Simulation summary

At the B3LYP-D4/C-PCM with 12 explicit outer waters level, [Ru(C2H8N2)(OH)(H2O)3]²⁺(aq) (octahedral, doublet, ligand bound by 2 amine N; ligand, in any protonation state: ethylenediamine) shows an average Ru–N(amine) bond length of 2.088 Å, a ⟨r(Ru–O_OH)⟩ of 1.971 Å, an average ruthenium–water bond length of 2.111 Å, a H-bond count with outer waters (solute as donor) of 9 and a no. of H-bonds accepted from outer H₂O of 2.